Simulation summary

amorphous Si3N4 with 4.3 NH2 and 4.3 NH per nm² versus amorphous SiO2 with 4.1 OH per nm², initial uptake of tricarbonyl(trimethylenemethane)ruthenium after the inhibitor butanal (100 Pa; a full layer wherever it stays), precursor at 10 Pa by transition-state theory on r²SCAN+rVV10 (no better than guessing on published processes) (remark: this method missed its lab check on sticking probabilities; first steps on ideal surfaces, not a film's selectivity; one patch of a glass that a learned potential made; the limits are for a further step that takes 1 s or no time; the reference surface relaxed to a lower form; the slab has a lower form; this approach missed its lab check on selectivity) -> lower end of the estimated range of log10 of the Si<sub>3</sub>N<sub>4</sub> versus SiO<sub>2</sub> uptake-rate ratio at 150 °C -6.2, lower end of the estimated range of log10 of the Si<sub>3</sub>N<sub>4</sub> versus SiO<sub>2</sub> uptake-rate ratio at 250 °C -6.6, lower end of the estimated range of log10 of the Si<sub>3</sub>N<sub>4</sub> versus SiO<sub>2</sub> uptake-rate ratio at 350 °C -5.3, log10(r_Si<sub>3</sub>N<sub>4</sub>/r_SiO<sub>2</sub>) upper bound (150 °C) -2.2, log10(r_Si<sub>3</sub>N<sub>4</sub>/r_SiO<sub>2</sub>) upper bound (250 °C) 0.0, log10(r_Si<sub>3</sub>N<sub>4</sub>/r_SiO<sub>2</sub>) upper bound (350 °C) 2.2